KInSnCl6 (No. 149) / r2SCAN+rVV10 / calculated smallest direct gap 3.33 eV / calculated E_gap with SO coupling 2.96 eV
AgTeAt (No. 12) / HSE / calculated smallest direct gap 0.75 eV / calculated E_gap with SO coupling 0.08 eV / calculated SOC-corrected minimum direct gap 0.08 eV
Cs2VPoSe2 (C2/m) / HSE / calculated smallest direct gap 1.83 eV / calculated E_gap with SO coupling 1.67 eV
Mg2ScTaO6 (No. 146) / r²SCAN / calculated smallest direct gap 5.06 eV / calculated E_gap with SO coupling 4.83 eV
Cs2Cu2NpSe4 (No. 12) / r2SCAN+rVV10 / calculated smallest direct gap 0.68 eV
MgIn2Te2Se2 (C2) / GW (G0W0 from r2SCAN) / calculated smallest direct gap 2.31 eV / Z factor at the valence band edge 0.77 / Z(CBM) 0.79 / calculated E_gap with SO coupling 2.17 eV / calculated SOC-corrected minimum direct gap 2.17 eV
CdAlI4 (P-1) / r2SCAN+rVV10 / calculated smallest direct gap 2.95 eV / calculated E_gap with SO coupling 2.72 eV
Ra2CeNbO6 (C2/m) / HSE / calculated smallest direct gap 1.97 eV
akdalaite (Al5O7(OH)) / HSE / calculated smallest direct gap 6.95 eV / calculated E_gap with SO coupling 6.94 eV
K3PbCd2F9 (No. 164) / HSE / calculated smallest direct gap 5.36 eV / calculated E_gap with SO coupling 4.57 eV / calculated SOC-corrected minimum direct gap 5.15 eV
Sr2CuO2Se (No. 123) / HSE / calculated smallest direct gap 1.85 eV
CuRhSe2 (No. 11) / HSE / calculated smallest direct gap 1.38 eV / calculated E_gap with SO coupling 0.77 eV
Cs3YSc2Te6 (No. 12) / HSE / calculated smallest direct gap 2.32 eV / calculated E_gap with SO coupling 1.36 eV / calculated SOC-corrected minimum direct gap 2.00 eV
NpBrCl4 (P-1) / HSE / calculated smallest direct gap 1.85 eV
K2Ca3F8 (No. 12) / HSE / calculated smallest direct gap 8.60 eV / calculated E_gap with SO coupling 8.52 eV
Rb2SrI2Cl2 (No. 139) / r2SCAN+rVV10 / calculated smallest direct gap 4.48 eV / calculated E_gap with SO coupling 4.18 eV
C14H14N2O4S (No. 2) / r2SCAN+rVV10 / calculated smallest direct gap 2.05 eV
Pr3GeO5(PO4) (No. 14) / HSE (remark: 4f levels left out) / calculated smallest direct gap 6.56 eV
Ce4MnBr5 (No. 12) / r2SCAN+rVV10 / calculated smallest direct gap 0.37 eV
Hg2AsP2Cl (No. 15) / r²SCAN / calculated smallest direct gap 1.67 eV / calculated E_gap with SO coupling 1.26 eV
Na3WF7 (Cm) / HSE / calculated smallest direct gap 3.78 eV
CuNi2Ge4O12 (No. 2) / HSE / calculated smallest direct gap 1.11 eV
Cs2KPuO5 (No. 71) / HSE / calculated smallest direct gap 3.14 eV
RaFe2OS2 (No. 59) / r²SCAN / calculated smallest direct gap 1.16 eV / calculated E_gap with SO coupling 1.12 eV